SnSi6CGe6 (Cm), Bi-for-Ge substitution (site 6 of 6), site fraction 1/18
functional: GFN1-xTB (tight binding)
density of states within about 0.4 eV of the Fermi energy: 0.113 states/eV per atom

CsAlTe2 (C2), As-for-Te substitution (4-fold site), site fraction 1/16
functional: DFT (LDA)
total magnetic moment per cell: 1 Bohr magnetons
maximum site-projected spin moment: 0.592 Bohr magnetons

YbHg3(10-10) (P63/mmc), 11.2-Å-thick slab
functional: mBEEF
E_vac − EF: 3.42 eV

IrCuZnGa, (100) film, about 10 Å thick, with Ag for the outermost Cu
functional: HSEsol
remark: doubtful
density of states within about 0.2 eV of the Fermi energy: 0.258 states/eV per atom

ZrAuGa(11-20) (P63mc), 6.5-Å-thick slab
functional: DFT (r2SCAN)
density of states within about 0.2 eV of the Fermi energy: 0.897 states/eV per atom

Mg2Ag2Ga2Se5I (Cc), widely separated impurity pair
functional: hybrid DFT (HSE06)
remark: doubtful: it includes the strain energy of another functional's geometry
pair interaction energy (negative = attractive): -0.283 eV

Y2Ir3PtSi4 (P-4m2), neutral Pt-on-Si antisite defect (site 3 of 3), 30 atoms/cell
functional: v2-sregTM
density of states within about 0.4 eV of the Fermi energy: 0.494 states/eV per atom

ordered Sn0.25Si0.75O2 (Immm)
functional: rigid-ion Morse (force field)
highest phonon frequency at q = 0 for the cell used in the calculation: 1051 1/cm

BaPt2Zn4, (100) film, about 8 Å thick (on the ordered crystal's own axes), with Ga for the outermost Zn
functional: DFT (LDA)
density of states within about 0.2 eV of the Fermi energy: 0.363 states/eV per atom

YMnCrSi2 (I-4m2), neutral Cr vacancy, 25 atoms/cell
functional: HISS
density of states within about 0.4 eV of the Fermi energy: 0.241 states/eV per atom
spin polarization around the Fermi energy: -0.11 %
total magnetic moment per cell: 4.428 Bohr magnetons
maximum site-projected spin moment: 4.066 Bohr magnetons

ScOsGe (P-62m)
functional: DFT (r2SCAN)
E_f: -0.71 eV per atom

ErTiGe, (001)-cut slab, roughly 8 Å in thickness, outermost Er sites occupied by Y
functional: hybrid DFT (HSE06)
E_vac − EF: 2.80 eV

Zr3In(0001) (P63/mmc), 10.3-Å-thick slab
functional: DFT-PBEsol
E_vac − EF: 4.10 eV

InAlB2P4 (Pmm2), Zn-for-In substitution, site fraction 1/4
functional: hybrid DFT (HSE06)
remark: doubtful: the k-points may have missed a band edge, or a crossing of bands
calculated largest eigenvalue gap in the neighborhood of the Fermi level: 0.583 eV

Ga5N2As3 (C2), neutral Ga vacancy (site 1 of 3), 30-atom cell, from the pure elements
functional: r²SCAN+D3(BJ)
remark: doubtful: it includes the strain energy of another functional's geometry
formation enthalpy: 3.60 eV

CaCo2Si2N (I4/mmm)
functional: r²SCAN+rVV10
E_f: -0.76 eV per atom

Sr3Hg2Sn2 (Immm)
functional: SG4
density of states within about 0.4 eV of the Fermi energy: 0.493 states/eV per atom

BaCuP2O7 (P-1), Sr-for-Ba substitution, site fraction 1/4
functional: hybrid DFT (HSE06)
remark: doubtful
calculated largest eigenvalue gap in the neighborhood of the Fermi level: 3.977 eV

Ge6SSe3Te2 (P3m1), neutral Ge vacancy (site 6 of 6), 36 atoms/cell
functional: DFT (LDA)
calculated largest eigenvalue gap in the neighborhood of the Fermi level: 0.633 eV
calculated HOMO-LUMO gap: 0.000 eV

L12 Ni3Sn (Pm-3m), Cu-for-Ni substitution, site fraction 1/24
functional: PET-OMat-S (machine-learned potential)
substitution energy E_sub: 0.21 eV

LiAg3Ru2O6(010) (C2/m), 4.4-Å-thick slab
functional: BEEF-vdW
remark: doubtful
E_vac − EF: 5.68 eV

Ba4Au3 (P-1)
functional: DFT-PBEsol
remark: doubtful: it relaxed to a cell whose proportions differ from the given one's by over 8%; without LO-TO splitting
highest Γ-point phonon frequency: 100 1/cm

In4AlN2As3 (Cm), Si-for-In substitution (next to 4 As), site fraction 1/12
functional: r²SCAN+SOC
density of states within about 0.4 eV of the Fermi energy: 0.096 states/eV per atom

Ti3Cu2Al4(010) (C2/m), 4.2-Å-thick slab
functional: DFT (r2SCAN)
E_vac − EF: 4.51 eV